Simulation summary

Q: What does DFT-HSE06 give for oxygen at an interstitial site paired with oxygen at an interstitial site in β-silicon nitride (charge -1, spin 1/2, about C1 symmetry, nucleus: Si with 1 O at 1.59 Å and 3 N at 1.69 to 1.71 Å, 1.71 Å from the atom with the most spin) (remark: the isotropic part lacks core polarization)?
A: The A_iso(²⁹Si) is 22.7 MHz and the axial spin-dipolar term b of the ²⁹Si A-tensor (A∥ = a_iso + 2b) is -1.92 MHz.

Task: estimate the r²SCAN on HSE06 geometries result for interstitial As in diamond cubic Si [Fd-3m] (charge 0, spin 1/2, about Cs symmetry, nucleus: Si with 1 As at 2.27 Å and 3 Si at 2.31 to 2.36 Å, 2.27 Å from the atom with the most spin) (remark: the isotropic part lacks core polarization).
Answer: A_iso(²⁹Si) 10.5 MHz and axial spin-dipolar term b of the ²⁹Si A-tensor (A∥ = a_iso + 2b) 0.88 MHz

Task: estimate the r²SCAN on HSE06 geometries result for titanium at an interstitial site in 4H-silicon carbide (4H polytype, charge +3, spin 1/2, about Cs symmetry, nucleus: Si with 4 C at 1.77 to 2.13 Å and 1 Ti at 2.23 Å, 2.23 Å from the atom with the most spin) (remark: a mean over unlike nuclei or directions; the isotropic part lacks core polarization).
Answer: A_iso(²⁹Si) -7.09 MHz and axial spin-dipolar term b of the ²⁹Si A-tensor (A∥ = a_iso + 2b) -5.36 MHz

Task: estimate the DD-PBE0 on HSE06 geometries result for a silicon self-interstitial in zinc-blende Si0.5Ge0.5 [F-43m, no. 216] (an ordered alloy, charge +1, spin 1/2, about C1 symmetry, nucleus: Si with 5 Ge at 2.37 to 2.69 Å, 4.88 Å from the atom with the most spin) (remark: this charge is never the stable one; sensitive to the k-mesh; rough, as it's sensitive to the k-mesh; the isotropic part lacks core polarization).
Answer: A_iso(²⁹Si) -18.5 MHz and axial spin-dipolar term b of the ²⁹Si A-tensor (A∥ = a_iso + 2b) -3.74 MHz

Task: estimate the DD-PBE0 on HSE06 geometries result for Ge on Si's site next to interstitial H in alpha-quartz SiO2 [P3221] (charge 0, spin 1/2, about C1 symmetry, nucleus: Si with 4 O at 1.60 to 1.61 Å, 3.21 Å from the atom with the most spin) (remark: this charge is never the stable one; the isotropic part lacks core polarization).
Answer: A_iso(²⁹Si) -12.8 MHz and axial spin-dipolar term b of the ²⁹Si A-tensor (A∥ = a_iso + 2b) -1.59 MHz

Task: estimate the DFT-HSE06 result for C on N's site next to C on N's site in Si2N2O [Cmc21] (charge +1, spin 1/2, about C1 symmetry, nucleus: Si with 1 O at 1.59 Å, 1 N at 1.70 Å and 2 C at 1.82 to 1.84 Å, 1.82 Å from the atom with the most spin) (remark: this charge is never the stable one; the isotropic part lacks core polarization).
Answer: A_iso(²⁹Si) 13.7 MHz and axial spin-dipolar term b of the ²⁹Si A-tensor (A∥ = a_iso + 2b) -1.51 MHz

Task: estimate the r²SCAN on HSE06 geometries result for the zinc vacancy paired with a silicon atom occupying a zinc lattice site in zincite (zinc oxide) (charge +1, spin 1/2, about C1 symmetry, nucleus: Si with 4 O at 1.62 to 1.67 Å, part of the defect, 5.28 Å from the atom with the most spin) (remark: the isotropic part lacks core polarization).
Answer: A_iso(²⁹Si) 0.16 MHz and axial spin-dipolar term b of the ²⁹Si A-tensor (A∥ = a_iso + 2b) -0.07 MHz